MACE-MPA-0 (machine-learned potential) run on Bi3In3Te2Se4 (space group P1) finished: G_Hill = 10.59 GPa, E_Hill = 28.12 GPa, Γ-point frequency of the computational cell's topmost phonon branch = 145.0 cm^-1, enthalpy of mixing ΔH_mix from the R3m end members InBiTe2 and InBiSe2 = 9.413 meV per atom, ν_H = 0.328, aggregate compressional wave velocity V_P = 2.508 km s⁻¹
SevenNet-l3i5+D3(BJ) (machine-learned potential) run on Sr2Ca2SbBiO (space group I4mm) finished: G_Hill = 20.82 GPa, E_Hill = 54.49 GPa, C11 = 81.39 GPa, C12 = 41.44 GPa, C13 = 27.98 GPa, C33 = 72.46 GPa
MACE-MPA-0 (machine-learned potential) run on Ga2Au6Ag2Sb (space group Cm) finished: G_Hill = 10.10 GPa, E_Hill = 29.07 GPa, Γ-point frequency of the computational cell's topmost phonon branch = 163.5 cm^-1, enthalpy of mixing ΔH_mix from the C2/m end members Au8Ga2Sb and Ag8Ga2Sb = -23.27 meV per atom, ν_H = 0.440, aggregate compressional wave velocity V_P = 2.651 km s⁻¹
SevenNet-l3i5+D3(BJ) (machine-learned potential) run on ZrSn2S2Se4 (space group C2/m) finished: G_Hill = 16.91 GPa, E_Hill = 42.32 GPa, ν_H = 0.251
PET-OMat-S (machine-learned potential) run on AlWMo3Nb (space group Cm) finished: G_Hill = 80.22 GPa, E_Hill = 213.1 GPa, Γ-point frequency of the computational cell's topmost phonon branch = 306.5 cm^-1, enthalpy of mixing ΔH_mix from the C2/m end members Mo4WAl and Nb4WAl = 1.256 meV per atom, ν_H = 0.328, aggregate compressional wave velocity V_P = 5.571 km s⁻¹
SevenNet-l3i5 (machine-learned potential) run on Pd4Au5 (space group I4/mmm) finished: G_Hill = 33.92 GPa, E_Hill = 94.53 GPa, C11 = 199.9 GPa, C12 = 108.2 GPa, C13 = 135.7 GPa, C33 = 170.1 GPa
SevenNet-0 (machine-learned potential) run on Hf2CN4 (space group P-3m1) finished: G_Hill = 32.03 GPa, E_Hill = 90.09 GPa, C11 = 214.6 GPa, C12 = 117.9 GPa, C13 = 120.2 GPa, C33 = 318.2 GPa
SevenNet-0 (machine-learned potential) run on IrRb2O2F4 (space group C2/m) finished: G_Hill = 9.11 GPa, E_Hill = 24.21 GPa, ν_H = 0.328, aggregate compressional wave velocity V_P = 2.671 km s⁻¹, v_t (polycrystal) = 1.350 km s⁻¹, θ_D from elastic constants = 173.9 K
SevenNet-0 (machine-learned potential) run on ZrHfSiGeO8 (space group I-4m2) finished: G_Hill = 84.75 GPa, E_Hill = 222.6 GPa, C11 = 351.1 GPa, C12 = 77.15 GPa, C13 = 131.4 GPa, C33 = 423.6 GPa
PET-MAD-S 1.6 (machine-learned potential) run on Zn6Se4TeS (space group C222) finished: G_Hill = 29.55 GPa, E_Hill = 76.08 GPa, Γ-point frequency of the computational cell's topmost phonon branch = 287.3 cm^-1, enthalpy of mixing ΔH_mix from the I-4m2 end members Zn3Se2Te and Zn3Se2S = 4.462 meV per atom, ν_H = 0.287, aggregate compressional wave velocity V_P = 4.363 km s⁻¹
PET-OMat-S (machine-learned potential) run on Mo3Ge2Si4 (space group I4/mmm) finished: G_Hill = 147.8 GPa, E_Hill = 350.2 GPa, C11 = 340.4 GPa, C12 = 112.0 GPa, C13 = 88.60 GPa, C33 = 408.0 GPa
r²SCAN run on Pb2Cs2IBr5 (space group Cm) finished: G_Hill = 6.99 GPa, E_Hill = 18.45 GPa, enthalpy of mixing ΔH_mix from the Cmcm end members CsPbI3 and CsPbBr3 = 3.008 meV per atom, ν_H = 0.321, aggregate compressional wave velocity V_P = 2.308 km s⁻¹, v_t (polycrystal) = 1.187 km s⁻¹
rVV10 run on MgB2F8 (space group C2/m) finished: G_Hill = 20.42 GPa, E_Hill = 46.70 GPa, ν_H = 0.144
PET-OMat-S (machine-learned potential) run on Al4ScY3 (space group P4/mmm) finished: G_Hill = 35.30 GPa, E_Hill = 90.04 GPa, C11 = 82.00 GPa, C12 = 59.88 GPa, C13 = 58.39 GPa, C33 = 83.41 GPa
SevenNet-0+D3(BJ) (machine-learned potential) run on Au3Li2KP2 (space group R-3m) (remark: doubtful: the cell is unstable against strain in DFT) finished: G_Hill = 11.85 GPa, E_Hill = 32.60 GPa, C11 = 52.97 GPa, C12 = 42.30 GPa, C13 = 28.65 GPa, C33 = 88.51 GPa
HSE run on Sn2Co2Cu (space group Pmma) (remark: doubtful) finished: G_Hill = 55.56 GPa, E_Hill = 143.0 GPa, ν_H = 0.287